First-principles data

MnPt5 (No. 65)
functional: MS-B86bl
net magnetic moment: 0.8 μB/atom

BaCu3O4 (No. 65), +1.5% [001] uniaxial strain
functional: DFT-LDA
net magnetic moment: 0.0 μB/atom

ScTiAu2 (No. 123)
functional: GGA-PBEsol
net magnetic moment: 0.2 μB/atom

MnRh (Pm-3m)
functional: LAK
remark: not the ground state
net magnetic moment: 0.0 μB/atom